First-principles data

With r²SCAN+rVV10 on rev-vdW-DF2 geometries, we obtain for an ordered monolayer of the thiol C4H10S (R-SH → RS* + H*, R = butyl, H* on a surface anion) on bare wurtzite ZnO(10-10) (molecular coverage 4.47 nm⁻², 3 per periodic cell) (remark: not checked against measurements) an energy of reaction per attached molecule starting from the unfunctionalised substrate and the gas (negative if downhill) of -2.17 eV.
Calculations on a pair made of substitutional N on the C site and a C vacancy in 4H-silicon carbide (lowest-energy state along the hop path) with hybrid DFT (HSE06) (remark: a rival form or path lies close; not checked against measurements) yield a lowest of the three principal elastic dipole components, charge -1, Fermi level pinned to the VBM (positive = lattice dilation) of -26.5 eV, an intermediate principal component of the defect elastic dipole in charge state -1, Fermi energy at the valence-band maximum, positive for a defect that expands the host of 1.6 eV and a P_max(q = -1, E_F = E_VBM), largest eigenvalue of the elastic dipole tensor (positive = expansion) of 16.4 eV.
Calculations on substitutional Pd on the W site in 2H-tungsten diselenide (space group P6_3/mmc) with r²SCAN+rVV10 (remark: the spin is unsure) yield an unpaired electron number in the q = -1 state of 1 and a local magnetic moment on the Pd atom in charge state -1, within its PAW sphere of 0.04 Bohr magnetons.
Calculations on an O atom (bonded to 1 In and 2 Ga; 2.70 Å from the defect) at an O vacancy (charge 0; the missing O was bonded to 3 Ga; nearest metals Ga at 1.5 Å, Ga at 1.6 Å, Ga at 2.2 Å, Ga at 3.5 Å and Ga at 3.9 Å) in amorphous In-Ga oxide (In:Ga = 1:5) with LAK on r²SCAN geometries (remark: such values missed their lab check; a learned potential made the glass) yield a ¹⁷O quadrupole coupling constant (C_Q) of 5.28 MHz.
With DFT (PBEsol), we obtain for P21/c ZrO2 with 3.12% of the cations replaced by Ni, charge-balanced by O vacancies at 1.56% site concentration (cell and ions relaxed to zero stress, single Zr31NiO63 SQS cell) (remark: not checked against measurements) an average ion-clamped dielectric constant ε_∞ of 5.31.
With r²SCAN+rVV10, we obtain for a tetragonal BaTiO3(001) film (space group P4mm) between two short-circuited SrO-terminated SrRuO3(001) electrodes (single-domain TiO2-terminated slab at -3% biaxial misfit strain, 17 cation layers thick, cubic perovskite SrRuO3 constrained to the slab's in-plane lattice, abrupt contacts, polarization directed away from the contact where layer numbering starts) (remark: not checked against measurements) a N(E_F) in cation plane 13 of 3e-05 per eV per cation, a N(E_F) in cation plane 14 of 3e-06 per eV per cation, a N(E_F) in cation plane 15 of 0.00064 per eV per cation, a N(E_F) in cation plane 16 of 0.00058 per eV per cation and a N(E_F) in cation plane 17 of 0.018 per eV per cation.
Calculations on the gas-phase dissociative ionization e⁻ + Rh(hfac)(cod) → Rh(hfac) + cod⁺ + 2 e⁻ (cod: 1,5-cyclooctadiene, hfac: hexafluoroacetylacetonato) with PBE0-D3(BJ)//ωB97X-D3(BJ) (remark: not checked against measurements; a ground state's spin is unsure) yield a thermochemical onset at 0 K of 12.17 eV.
With r²SCAN-D4/SMD//B3LYP-D4 with no outer waters, we obtain for the aqueous conversion of [Zr(OH)4(H2O)2] (distorted octahedral, singlet) to [Zr(OH)4(H2O)3] (capped octahedral, singlet) (H₂O(l) used to balance the equation) (remark: not checked against measurements) a standard Gibbs energy change (ΔG°, 25 °C) of 24.3 kJ mol⁻¹.